{"compound": "polar o-Hf0.5Zr0.5O2 with 6.25% of the cations replaced by Gd and 1.56% of the O sites left vacant as compensation", "system": "clamped to the polar phase's (111) plane at +1% biaxial strain, in its own lowest orientation, one quasi-random Hf15Zr15Gd2O63 cell", "method": "r2SCAN+rVV10", "Gd effective coordination number": 6.4, "average length of bonds to Gd [Å]": 2.303, "Hf effective coordination number": 6.7, "average length of bonds to Hf [Å]": 2.137, "Zr effective coordination number": 6.5, "average length of bonds to Zr [Å]": 2.147}
{"compound": "polar orthorhombic (Pca21) ZrO2 with Gd on 6.25% of the cation sites and compensating vacancies on 1.56% of the O sites", "system": "clamped to the polar phase's (001) plane at -3% biaxial strain, in its own lowest orientation, one quasi-random Zr30Gd2O63 cell", "method": "r2SCAN+rVV10", "Gd effective coordination number": 6.8, "average length of bonds to Gd [Å]": 2.309, "Zr effective coordination number": 6.6, "average length of bonds to Zr [Å]": 2.133, "O effective coordination number": 3.4, "average length of bonds to O [Å]": 2.137}